1. cubic CaZrF6(001) (Fm-3m), 12.8 Å thick layer: HISS electron affinity 1.9 eV
2. NaLiZnSe2(001) (C2/m), 7.9 Å thick layer: r2SCAN+D3(BJ)-ATM surface formation energy 0.4 J/m^2
3. BaAu2BiSb (P4/nmm): DFT (PBEsol) (remark: without LO-TO splitting) top zone-centre optical mode 166 cm^-1
4. ordered YGa0.2Al0.8(110) (P4/mmm), 10.1 Å thick layer: HISS calculated energy gap 0.0 eV
5. PbCdSeTe (R3m), neutral Se-on-Pb antisite defect, 28-atom simulation cell, with respect to the elemental phases: DFT-LDA (remark: doubtful: it includes the strain energy of another functional's geometry) E_form 1.8 eV
6. NaGaSi(11-20) (P63/mmc), 8.2 Å thick layer: HISS ionization potential 4.4 eV
7. inverse Heusler Mn2RuSn (F-43m): r2SCAN meta-GGA (remark: doubtful: the run may have ended in a false, metastable or unconverged electronic or spin state) cell parameter a 6.309 angstrom
8. alpha-BiFeO3, Cl-on-O substitution, 1/18 substitution: r2SCAN meta-GGA (remark: doubtful: the moment doesn't fit the electron count, so bands are partly filled on this k-mesh) M_tot per cell 0.691 μB, maximum site-projected spin moment 3.947 μB
9. ordered Mg0.5Cd0.25Hg0.25Se (I-42m), Te-on-Se substitution, 1/16 substitution: DFT (PBEsol) calculated width of the largest electronic gap close to EF 0.879 eV, calculated HOMO-LUMO gap 0.879 eV
10. SnTiNb2S8 (C2): r2SCAN+D3(BJ) density of states within about 0.4 eV of the Fermi energy 0.434 states/eV per atom
11. Cd6Zn6S9Te2Se (P31m): r2SCAN meta-GGA formation energy from the elements -0.8 eV atom⁻¹
12. thortveitite (Sc2Si2O7) (C2/m): TM calculated width of the largest electronic gap close to EF 4.521 eV, calculated HOMO-LUMO gap 4.521 eV
13. Li4NpO5 (I4/m), neutral O vacancy (next to 4 Li and 2 Np), 30-site supercell: DFT (PBEsol) calculated width of the largest electronic gap close to EF 1.436 eV, calculated HOMO-LUMO gap 0.000 eV
14. WRh3(100) (Pmmn), 6.5 Å thick layer: HISS work function φ 5.2 eV
15. Co2Pd3Pt5Cu6 (P1): PET-OMat-S (machine-learned potential) atomic volume 14 Å3/atom
16. NpSi2 (C2/c), neutral Np vacancy, Si-rich environment, 24 atoms per supercell: PET-OMat-S (machine-learned potential) E_form 2.0 eV
17. La2InSi2 (P4/mbm): AM05 density of states within about 0.4 eV of the Fermi energy 0.462 states/eV per atom
18. ordered In0.25Al0.75P0.5Sb0.5 (P3m1): r2SCAN meta-GGA cell parameter a 4.183 angstrom, unit cell dimension c 13.80 angstrom
19. Hf3Ta4C7 (C2/m), neutral Ta vacancy (site 2 of 2), 42-atom cell: DFT (PBEsol) density of states within about 0.4 eV of the Fermi energy 0.218 states/eV per atom
20. MnFe2PtNi12 (I4/mmm), neutral N in an interstitial position, 32-site supercell: HSE06 hybrid DFT M_tot per cell 40.37 μB, maximum site-projected spin moment 3.964 μB
21. Cs2PbSbH (P21/m), (010) surface, 11.6 Å film: rMS-RPBEl electron affinity 2.4 eV
22. InAl4P4As (R3m), neutral As vacancy, 40-atom cell: HSE06 hybrid DFT calculated HOMO-LUMO gap 0.000 eV
23. Ag2ZnIn2S5(010) (Cm), 7.9 Å thick layer: DFT (PBEsol) surface formation energy 0.4 J/m^2
24. Ag4SiCO6 (Pm): r2SCAN meta-GGA calculated energy gap 0.4 eV